| compound | method | remark | r(Ru···C) of the scissile bond in the transition structure [angstrom] | Bader charge on the adsorbate in the transition state (net) [e] | zero-point energy contribution to the forward activation barrier [eV] |
|---|---|---|---|---|---|
| Ru–CH3C(CH2)C(CH2)CH2 bond cleavage in adsorbed Ru(CH3C(CH2)C(CH2)CH2) on Ru(10-15), with both fragments staying adsorbed | rev-vdW-DF2 | the saddle has no imaginary mode on a rigid slab; the barrier may be far too high, as the path may not begin at the reactant's lowest pose | 3.06 | -0.64 | -0.07 |